Simulation summary

InAgGa2S4 [I4/m] was studied in DFT-HSE06, where its threshold energy for strong absorption (10 per micrometer) equals 1.833 eV, its optical reflectivity at a wavelength of 589 nm equals 26.00 % and its refractive index at 193 nm equals 2.108. Within DFT-HSE06, Ca₃OZn [R3̄m, #166] is found to have an electronic DOS in a window of about ±0.4 eV centered on the Fermi energy of 0.417 states/eV per atom. The (001) facet of AgLuTe₂ [P4̄2₁m, #113] (t_film = 9.2 Å) was studied in AM05, where its ionization potential (IP) equals 5.23 eV. Within r2SCAN+SOC, IrPdTi₆ [Pm3̄, #200] is found to have an electronic DOS in a window of about ±0.4 eV centered on the Fermi energy of 1.271 states/eV per atom. A Mn substitutional on Ru in Ba₃NiO₉Ru₂ [P3̄m1, #164] (1 in every 4 substituted) was studied in DFT-PBEsol (remark: not the ground state), where its electronic DOS in a window of about ±0.4 eV centered on the Fermi energy equals 0.447 states/eV per atom, its spin polarisation near the Fermi level equals 27.61 %, its total magnetization of the cell equals 14.18 Bohr magnetons and its maximum local spin moment equals 2.441 Bohr magnetons. Ag₁₄AuBi [Amm2, #38] was studied in r2SCAN+rVV10, where its electronic DOS in a window of about ±0.4 eV centered on the Fermi energy equals 0.286 states/eV per atom. Within HSE12s, a Pb substitutional on Ir in a sheet of FIrS (1 in every 12 substituted) (remark: doubtful) is found to have a CBM depth below vacuum of 5.81 eV. Within DFT-HSE06, the (010) facet of C₄GeSi₃Sn₂ [Imm2, #44] (t_film = 5.1 Å) is found to have a workfunction of 5.17 eV. CoPdRh₂Sc₄ [C2/m, #12] was studied in DFT (LDA), where its theoretical bandgap equals 0.00 eV. Within DFT-HSE06, C₂CsO₂Rb [Cmcm, #63] is found to have a D_calc of 3.690 g/cm^3, an average nearest-neighbor distance of 1.806 Å, a unit-cell parameter a of 6.093 Å, a b of 13.34 Å, a unit-cell parameter c of 6.075 Å and an average distance from Cs to its 9 nearest neighbors of 3.146 Å. Within r2SCAN0, Sb substituting for Cd (next to 4 Se) in Cd3Se2Te [P31m] (1 in 18) is found to have a theoretical E_LUMO − E_HOMO of 1.836 eV, a total magnetization of the cell of 1 Bohr magnetons and a maximum local spin moment of 0.531 Bohr magnetons. The neutral O vacancy (next to 1 Mg, 2 Sn and 1 Zn) in Mg₂O₄SnZn [Pm, #6] (simulation box of 32 atoms) was studied in DFT-r2SCAN, where its theoretical largest Eg near the Fermi energy equals 0.935 eV and its theoretical E_LUMO − E_HOMO equals 0.935 eV. Within DFT-PBEsol, the (112̄0) facet of Co₂Rh₃Ru [P3m1, #156] (t_film = 7.9 Å) is found to have a theoretical bandgap of 0.00 eV. Within PBEsol+DMFT, the (11-20) surface of NiAs-type CoSb [P63/mmc] (3.8 Å film) is found to have a maximum PM-phase persistent d-shell moment of 0.450 Bohr magnetons, a maximum short-time (τ = 0) d-shell moment of 1.473 Bohr magnetons and a quasiparticle mass enhancement of 1.749. Within HLE17, the (11-20) surface of Na2Ta2SeS3 [P3m1] (8.5 Å film) is found to have a workfunction of 4.51 eV. Within rVV10, a neutral Ba vacancy in BaP2O4H4 [Ccce] (44-atom cell, from the pure elements) is found to have an E_form of 11.07 eV. Within DFT-r2SCAN, the (001) surface of Ca2Ir2Al3 [C2/m] (12.8 Å film) is found to have a workfunction of 3.71 eV. AsGa₃NP [Cm, #8] was studied in DFT (LDA), where its electronic DOS in a window of about ±0.4 eV centered on the Fermi energy equals 0.035 states/eV per atom. Within DFT-HSE06, the neutral F vacancy in AuCaF₄ [I4/mcm, #140] (24-site supercell, all Δμ = 0 relative to the elemental phases) (remark: doubtful: it includes the strain energy of another functional's geometry) is found to have an E_form of 1.70 eV. Ag₃Cd₂Pd₃ [Fmmm, #69] was studied in SevenNet-l3i5 (machine-learned potential), where its bulk modulus B equals 109 GPa. A two-dimensional crystal of Cu₂S₄V was studied in vdW-DF-cx (remark: doubtful), where its workfunction equals 5.90 eV. Within r2SCAN+rVV10, a two-dimensional crystal of BiGaGeTe₄ [R3m, #160] (1-layer) (remark: doubtful) is found to have an ionization potential (IP) of 4.87 eV. La substituting for Th in Th2Al2C3 [Pnnm] (1 in 8) was studied in DFT-r2SCAN, where its unit-cell parameter a equals 5.433 Å, its b equals 11.65 Å, its unit-cell parameter c equals 3.520 Å, its avg. dopant–NN distance (6 neighbors) equals 2.738 Å and its atomic volume change ΔΩ/Ω0 equals 0.737 %. PbSSnTe [P2₁/m, #11] was studied in DFT-r2SCAN, where its ΔEf equals -0.44 eV per atom. Within DFT-r2SCAN, a film, in (010) orientation, of MoSiTa (thickness ≈ 12 Å, indexed as {100} in the underlying tetragonal cell, Nb substituted for the outermost Ta) is found to have a workfunction of 3.74 eV. Co₂Ni₃Pt₅ [C2/m, #12] was studied in DFT-PBEsol, where its lowest zone-centre optic mode frequency (negative when imaginary) equals 81.98 cm^-1. Within DFT-HSE06, the neutral W vacancy in FeLiO₈W₂ [C2/c, #15] (simulation box of 48 atoms) (remark: not the ground state) is found to have a theoretical largest Eg near the Fermi energy of 1.443 eV, a theoretical E_LUMO − E_HOMO of 1.443 eV, a total magnetization of the cell of 14 Bohr magnetons and a maximum local spin moment of 3.379 Bohr magnetons. The (101) facet of Ga₃Ni₂Ru [P4/mmm, #123] (t_film = 8.4 Å) was studied in DFT-r2SCAN, where its workfunction equals 4.57 eV. Within r2SCAN+SOC, barium thioaluminate [P4/nbm, #125] is found to have a hole effective mass (harmonic mean over directions) of 0.955 m₀. Within MACE-MPA-0 (machine-learned potential), an Ir substitutional on Rh in Cu₄NbRh [F4̄3m, #216] (1 in every 4 substituted) is found to have an energy of substitution of -0.01 eV. Neutral interstitial N in GaS₃Te₄Y₈ [R3̄m, #166] (32-site supercell, all Δμ = 0 relative to the elemental phases) was studied in DFT-PBEsol, where its E_form equals -0.89 eV. Within DFT-r2SCAN, Ag₂Au₇Cu [Pm, #6] is found to have a ΔEf of -0.04 eV per atom.